First-principles data

harmonic transition-state theory on rev-vdW-DF2 gives the elementary step HCHO* → HCO* + H* on the Ru(0001) surface precovered by 1.9 chd nm⁻² (1.59 nm² cell, chd: 1,3-cyclohexadiene) (remark: this method missed its lab check on clean surfaces' barriers; an adsorbed state may be short-lived) a log10 of the backward rate constant in s⁻¹ (300 °C, per site at unit coverages) of 8.4.

harmonic transition-state theory on RPBE//rev-vdW-DF2 predicts that the transfer of one hydrogen atom from SiH2Cl2* to the surface, leaving SiHCl2*, on NiSi(111) (Ni/Si-terminated, 1.7 preadsorbed CH2CHCH2/nm²) (cell cross-section 1.16 nm^2) (remark: the saddle is mainly another motion than the bond's breaking) has a log10 of the backward rate constant in s⁻¹ (300 °C, per site at unit coverages) of -0.7 and a log10 of the reaction probability per collision from the gas (300 °C, if the layer doesn't block it) of -9.1.

harmonic transition-state theory on rev-vdW-DF2 gives the reaction Ir(MeCp)(cod)* + O* → Ir(cyclo[CCH2CH2CHCHCH2CH2CH])(MeCp)* + OH* on Ir(100) (cod: 1,5-cyclooctadiene) (remark: this method missed its lab check on barriers; an adsorbate's ring lies on the surface, and has nearly left its metal; a lower path, on which other bonds change too, may exist) a log10 of the backward rate constant in s⁻¹ (300 °C, per site at unit coverages) of -20.6.

harmonic transition-state theory on RPBE//rev-vdW-DF2 predicts that the dissociation of adsorbed CO into C and O adatoms on Mo(110) with 10.7 preadsorbed F atoms per nm² (cell cross-section 1.12 nm^2) (remark: the layer has a lower arrangement that the search missed) has a log10 of the backward rate constant in s⁻¹ (300 °C, per site at unit coverages) of -12.3.